RPBE predicts that AuAg2In (P3m1) has a density of states within about 0.2 eV of the Fermi level of 0.268 states/eV per atom and a mean Fermi velocity of 10.55 10⁵ m/s.